First-principles data

## hexagonal PbCdSSe in P6$_{3}$mc, ε_[0001] = -2.25%, uniaxial
PET-OMat-S (machine-learned potential) results
average volume per atom: 29.5 Å3/atom

## orthorhombic Nb$_{8}$C$_{3}$N$_{5}$ in Pmmm, under biaxial strain of +1.5% in the (001) plane
DFT-PBE results
largest Nb–ligand distance in the first coordination shell: 2.280 Å
strain component in the direction normal to (001): -1.456 %

## HfZrS4, sheet, +3% uniaxial strain in its plane, at right angles to a shortest lattice vector, other dimensions held
DFT-PBE results
harmonic mean of the directional hole effective masses: 0.264 m_e
E(ε) − E(0): 7.859 meV per atom
2D uniaxial stress σ (positive in tension): 2.167 N/m

## trigonal HfSi$_{5}$C$_{6}$ in P3m1
DFT-PBE results
harmonic mean of the directional hole effective masses: 0.794 m_e